At the r2SCAN meta-GGA level, Th₇C₃O₂ [Immm, No. 71] shows a ΔE_f of -1.2 eV atom⁻¹.
At the r2SCAN meta-GGA level, CuPtTi [I4mm, No. 107] shows a ΔE_f of -0.7 eV atom⁻¹.
At the DFT (PBE) level, TiCu₂Cs₂S₄ [P4₂/mcm, No. 132] shows a ΔE_f of -1.1 eV atom⁻¹.
According to r2SCAN+rVV10, Cd₂Li₆K₄S₇ [I4̄m2, No. 119] has a ΔE_f of -1.3 eV atom⁻¹.
According to HSE06 hybrid DFT, Li₄H₇N₃ [Pmm2, No. 25] has a ΔE_f of -0.5 eV atom⁻¹.
According to DFT (PBE), AlPbCsO₄ [I4̄, No. 82] has a ΔE_f of -1.7 eV atom⁻¹.
According to r2SCAN meta-GGA, RhMoF6 [Fm-3m] has a ΔE_f of -2.2 eV atom⁻¹.
At the r2SCAN meta-GGA level, BaYb2As2 [P-3m1] shows a ΔE_f of -1.4 eV atom⁻¹.
According to r2SCAN meta-GGA, Ga₂OsTa [Cmcm, No. 63] has a ΔE_f of 0.0 eV atom⁻¹.
At the r2SCAN meta-GGA level, AlFeCrB₂ [Cmcm, No. 63] shows a ΔE_f of -0.3 eV atom⁻¹.
At the r2SCAN+U+rVV10 level, TiMnK₂Cl₆ [Pmc2₁, No. 26] shows a ΔE_f of -2.0 eV atom⁻¹.
According to r2SCAN+rVV10, Cs2BaS2 [R-3m] has a ΔE_f of -1.6 eV atom⁻¹.
At the r2SCAN+rVV10 level, Cs4PtSn4 [P42/n] shows a ΔE_f of -0.4 eV atom⁻¹.
At the r2SCAN meta-GGA level, PTeO3F3 [P41] shows a ΔE_f of -2.1 eV atom⁻¹.
According to r2SCAN+U, RbMnF3 [P63/mmc] has a ΔE_f of -3.0 eV atom⁻¹.
According to HSE06 hybrid DFT, Zr₃Ca₂O₈ [R3̄m, No. 166] has a ΔE_f of -3.4 eV atom⁻¹.